r²SCAN gives Ta at the coincidence interface of Ir(111) with Ta-terminated WC-type TaN(0001) (area per solute 1.02 nm², supercell with 16:13 surface cells, rotation angle 13.9°, in-plane strains in TaN of 2.7% and 2.7%) (remark: not checked against measurements; an idealized interface, with no sites tried inside the TaN; the host has moments that may be an artifact; the conductor would break within itself first) a free-surface segregation energy from a substitutional site in bulk Ir (negative if bound) (solute on the TaN fracture surface) of 3.36 eV.
r²SCAN predicts that interfacial Co in the Ir(111)/Si3N4(0001) coincidence interface (beta polymorph of Si3N4) (area per solute 1.60 nm², supercell with 25:3 surface cells, rotation angle 30°, in-plane strains in Si3N4 of 3.2% and 3.2%) (remark: not checked against measurements; an idealized interface, with no sites tried inside the Si3N4; the fracture surfaces are metastable; includes a transfer of charge that parted faces wouldn't have) has a free-surface segregation energy from a substitutional site in bulk Ir (negative if bound) (solute on the Si3N4 fracture surface) of 0.43 eV.
r²SCAN predicts that Mo at the coincidence interface of Ir(111) with Ti-terminated TiN(111) (one solute atom per 1.02 nm², matched at 16:13 surface cells, rotated by 13.9°, TiN strained by 0.8% and 0.8%) (remark: not checked against measurements; an idealized interface, with no sites tried inside the TiN; the conductor would break within itself first) has a free-surface segregation energy from a substitutional site in bulk Ir (negative if bound) (solute on the Ir fracture surface) of -0.27 eV.
r²SCAN predicts that Ag at the Σ3 (112)[1-10] symmetric tilt grain boundary in fcc Ir (one solute atom per 0.72 nm²) (remark: not checked against measurements) has a free-surface segregation energy from a substitutional site in bulk Ir (negative if bound) (solute left where the cleavage finds it) of -0.98 eV.